DFT results

bare C54-TiSi2(001), surface Ti atom (bonded to 8 Si, and to C of the adsorbate; 0.1 Å below the adsorbate-free surface's top heavy atom) beside reacted GaMe3 (split into C2H6Ga (on Si and Ti) and CH3 (on Si and Ti)), coverage 0.64 per nm²
functional: RPBE ΔSCF on r2SCAN+rVV10 geometries
remark: its lab check passed, but had no case like this; the thin slab distorts; the surface is metastable, as it has a lower form; other products may be lower
Ti 2p3/2 core-level shift with respect to the substrate line: 0.30 eV